Simulation summary

According to DFT-HSE06, Ag3 Cu1(100) [P4/nmm] (d_slab = 7.1 Å) (remark: doubtful: it includes the strain energy of another functional's geometry) has a γ_surf of 0.96 J m⁻².
According to DFT-PBEsol, the point defect Pd_i (q = 0) in Pd2 Y3 [R-3] (30-site supercell) has a N(E) within ~0.4 eV of EF of 0.906 states/eV per atom.
According to PET-OMat-S (machine-learned potential), Fe1 Rh1 Ti4 [P4/mmm] (remark: without LO-TO splitting) has an ω_max(Γ) of 348 cm^-1.
According to DFT-r2SCAN, Ba4 Mg5 Y1(110) [P4/mmm] (d_slab = 5.8 Å) has a N(E) within ~0.2 eV of EF of 1.224 states/eV per atom.
At the r2SCAN+D3(BJ) level, a sheet of Se8 Ta1 Zr3 [R-3m] (1 monolayer) shows an E_form of -1.30 eV per atom.
At the DFT-r2SCAN level, a neutral Pt-on-Mg antisite (site 1 of 2) in Mg4Pt5Al [P4/mmm] (40-atom cell) shows a N(E) within ~0.4 eV of EF of 0.282 states/eV per atom.
According to DFT-HSE06, the (100) surface of Sr2ZnWO6 [I4/m] (5.5 Å film) has an E_vac − E_CBM of 1.36 eV.
At the rVV10 level, the point defect v_Co (q = 0) (next to 4 Co, 2 Nb, 4 Ru and 2 Ta) in Co5 Nb1 Ru4 Ta2 [Pm] (24-site supercell) shows a N(E) within ~0.4 eV of EF of 1.139 states/eV per atom.
According to DFT-HSE06, the point defect Sc_W in a sheet of Se2 W1 (doped with 8.33% scandium) has a workfunction of 5.16 eV.
At the r2SCAN+rVV10 level, Ba substituting for Rb in Rb2NiBr5 [I4mm] (1 in 8) shows a net spin magnetisation per cell of 5 Bohr magnetons and a largest single-site spin moment (m_max) of 1.281 Bohr magnetons.
At the DFT-HSE06 level, the (10-10) surface of Mn3Cu4Ge2 [P-62m] (12.0 Å film) shows a workfunction of 4.21 eV.
According to DFT-r2SCAN, Nb substituting for Ca in CaAl2O4 [P21/m] (1 in 4) has a calculated maximum gap around the Fermi energy of 3.311 eV and a calculated energy of the lowest unoccupied state relative to the highest occupied state of 0.644 eV.